DFT results

FeMnBi2O6 in Cm by r2SCAN+rVV10 -> total magnetic moment per atom 0.1 μ_B/atom
RaCd2As2 in I4/mmm by HSEsol -> total magnetic moment per atom 0.0 μ_B/atom
Ru4Na3O12 in R-3m by DFT (r2SCAN) -> total magnetic moment per atom 0.3 μ_B/atom
U2SbN2 in I4/mmm by r2SCAN+rVV10 -> total magnetic moment per atom 0.6 μ_B/atom
Cu3Si2Te2O13 in P-1 by r2SCAN+D4 (remark: the magnetic order is undecided) -> total magnetic moment per atom 0.1 μ_B/atom
CrThAsN in P4/nmm by DFT (r2SCAN) -> total magnetic moment per atom 0.0 μ_B/atom
Ru3Cr3La4O18 in P-3 by DFT (r2SCAN) -> total magnetic moment per atom 0.0 μ_B/atom
WScO4 in P-1 by DFT (r2SCAN) -> total magnetic moment per atom 0.0 μ_B/atom
FeKTe2 in I-4m2 by DFT (r2SCAN) -> total magnetic moment per atom 0.0 μ_B/atom
NaFe2O4 in Cm by DFT (r2SCAN) -> total magnetic moment per atom 0.0 μ_B/atom
Nb4BaCs2Se12 in Cm by r2SCAN+rVV10 -> total magnetic moment per atom 0.0 μ_B/atom
FeMnCl4 in P21212 by r2SCAN+U -> total magnetic moment per atom 0.0 μ_B/atom
Rb3LiSn4 in P21 by DFT (r2SCAN) -> total magnetic moment per atom 0.0 μ_B/atom
Sn2Ag2Sr in P4/nmm by DFT (r2SCAN) -> total magnetic moment per atom 0.0 μ_B/atom
V2TiB in Cmcm by DFT-PBE -> total magnetic moment per atom 0.0 μ_B/atom
ordered K0.5Li0.5MnAs in P4/nmm by DFT (r2SCAN) -> total magnetic moment per atom 0.0 μ_B/atom
Ru2LaC2 in I4/mmm by DFT (r2SCAN) -> total magnetic moment per atom 0.0 μ_B/atom
CoTiAs2 in P-3m1 by DFT (r2SCAN) -> total magnetic moment per atom 0.3 μ_B/atom
IrCo3 in P63/mmc by DFT (r2SCAN) -> total magnetic moment per atom 1.6 μ_B/atom
LiScMg2 in Fm-3m by DFT (r2SCAN) -> total magnetic moment per atom 0.0 μ_B/atom
Br2O5 in P21/c by r2SCAN+rVV10 -> total magnetic moment per atom 0.0 μ_B/atom
FeLaO3 in P31c by r2SCAN+U -> total magnetic moment per atom 0.0 μ_B/atom [measured: FeLaO3 (orthorhombic perovskite, Pnma): saturation moment per atom = 0.0088 μB (single crystal, in a saturating field, weak ferromagnetic moment of canted antiferromagnet)]
K3SbO4 in P2/c by DFT (r2SCAN) -> total magnetic moment per atom 0.0 μ_B/atom
Co2Cs5O7 in Cmce by hybrid DFT (HSE06) -> total magnetic moment per atom 0.1 μ_B/atom